Computed values

Compound  Space group  System  Method  Remark  E_form [eV]
NaSr2RuO6  P21/c, monoclinic  neutral V_O (site 2 of 3), 40-atom cell, from the pure elements  DFT (PBEsol)  -  0.68
Ge3Sb2Se3Te3  P1, triclinic  neutral V_Ge (site 2 of 3), 33-atom cell, from the pure elements  DFT (PBEsol)  doubtful: it includes the strain energy of another functional's geometry  1.37
SrPdF6  R-3  neutral Sr vacancy, 32-atom cell, from the pure elements  DFT (PBEsol)  -  12.41
Sc3Ni4Ge4  Immm, orthorhombic  neutral V_Sc (6-fold site), 33-atom cell, from the pure elements  DFT (r2SCAN)  -  3.36